Calculated properties

Ag at the fcc Cu Σ19(331)[1-10] symmetric tilt grain boundary, solute concentration at the boundary of 1 atom/1.11 nm² by DFT-PBEsol (remark: only its sign in r2SCAN was checked against measurements) => effect of solute on work of separation, per solute atom, Rice-Wang (positive = cohesion-enhancing, negative = embrittling), ground-state solute site on either fracture surface -0.39 eV
gaseous WF4Cl2, name: dichlorotetrafluorotungsten by binary-encounter-Bethe (BEB) theory on Hartree-Fock orbitals with an ωB97M-V threshold (remark: not checked against measurements; Hartree-Fock's electronic state may differ from DFT's) => total electron-impact ionization cross section at 15 eV 0.583 Å², total electron-impact ionization cross section at 20 eV 2.39 Å², total electron-impact ionization cross section at 30 eV 6.35 Å², total electron-impact ionization cross section at 50 eV 10.4 Å², total electron-impact ionization cross section at 70 eV 11.8 Å², total electron-impact ionization cross section at 100 eV 12.3 Å²
CHCHCHC on Al/Sc-terminated Al3Sc(111) by RPBE//rev-vdW-DF2 (remark: the same calculation in rev-vdW-DF2 missed its lab check) => energy of formation from CH4(g) and H2(g) 5.60 eV
In-Ga-Zn oxide (amorphous, 1:1:2 metal atomic ratio), Zn atom (bonded to 4 O; 3.56 Å from the defect) at an O vacancy holding one H (charge +1; as H on metal; the missing O was bonded to 1 In, 1 Ga and 2 Zn; nearest metals Zn at 2.0 Å, Zn at 2.0 Å, In at 2.2 Å, Ga at 2.5 Å and Zn at 3.4 Å) by DFT-r2SCAN (remark: such values missed their lab check; a learned potential made the glass) => ⁶⁷Zn C_Q 13.2 MHz, EFG asymmetry parameter η 0.76